Computed values

Calculations on the (100) surface of Sr7Ca3 (P-1) (11.1 Å film) with HSE12s (remark: doubtful) yield a density of states within about 0.2 eV of the Fermi level of 1.222 states/eV per atom. Calculations on UAl3 (Pm-3m) with DFT-LDA (remark: not the ground state) yield a density of states within about 0.2 eV of the Fermi level of 1.571 states/eV per atom, a spin polarisation near the Fermi level of 35.98 % and a largest spin moment on one atom of 1.723 μB. With HSE06 hybrid DFT, we obtain for the (001) surface of LaIrIn2 (Cmcm) (8.1 Å slab) a density of states within about 0.2 eV of the Fermi level of 0.576 states/eV per atom. With r2SCAN meta-GGA, we obtain for the (10-10) surface of LaRh2 (P6_3/mmc) (9.3 Å slab) a density of states within about 0.2 eV of the Fermi level of 0.864 states/eV per atom. With r2SCAN meta-GGA, we obtain for Ba3As (R-3m) a density of states within about 0.2 eV of the Fermi level of 0.981 states/eV per atom and a mean Fermi velocity of 2.197 10⁵ m/s. Calculations on a (110) surface slab of OsAl (ca. 11 Å thick, outermost osmium exchanged for ruthenium) with DFT-LDA yield a density of states within about 0.2 eV of the Fermi level of 0.890 states/eV per atom. Calculations on the (100) surface of MgAuZn2 (I4/mmm) (10.1 Å slab) with DFT-LDA yield a density of states within about 0.2 eV of the Fermi level of 0.358 states/eV per atom. Calculations on Ti3Pd4 (I4/mmm) with DFT (PBEsol) yield a density of states within about 0.2 eV of the Fermi level of 0.955 states/eV per atom. Calculations on a (110) surface slab of TiTaWAl (ca. 12 Å thick, outermost aluminum exchanged for gallium) with DFT (PBEsol) yield a density of states within about 0.2 eV of the Fermi level of 0.765 states/eV per atom. Calculations on VCo2Ga (Fm-3m) with DFT (PBEsol) yield a density of states within about 0.2 eV of the Fermi level of 0.495 states/eV per atom, a mean Fermi velocity of 2.362 10⁵ m/s, a spin polarisation near the Fermi level of 82.06 % and a largest spin moment on one atom of 0.913 μB. With DFT (PBEsol), we obtain for a (001) surface slab of Zr4NbC4 (slab thickness of about 9 Å, indexed in the ordered cell, C atoms nearest the surface replaced with Ge) a density of states within about 0.2 eV of the Fermi level of 0.661 states/eV per atom. With DFT (PBEsol), we obtain for the (110) surface of Fe3Ni8 (C2/m) (9.5 Å film) a density of states within about 0.2 eV of the Fermi level of 1.136 states/eV per atom, a spin polarisation near the Fermi level of -68.22 % and a largest spin moment on one atom of 2.900 μB. With DFT (PBEsol), we obtain for the (001) surface of Zr2RhNi6 (C2/m) (6.0 Å slab) a density of states within about 0.2 eV of the Fermi level of 1.622 states/eV per atom. With rev-vdW-DF2, we obtain for the (10-10) surface of Sc3RhIn3Sn2 (P-62m) (12.7 Å slab) a density of states within about 0.2 eV of the Fermi level of 0.550 states/eV per atom. With SOGGA, we obtain for the (100) surface of Y3GeTe2 (Immm) (8.4 Å slab) a density of states within about 0.2 eV of the Fermi level of 0.519 states/eV per atom. With r2SCAN meta-GGA, we obtain for the (101) surface of Zr2NbSi2 (P4/mbm) (11.4 Å slab) a density of states within about 0.2 eV of the Fermi level of 0.563 states/eV per atom.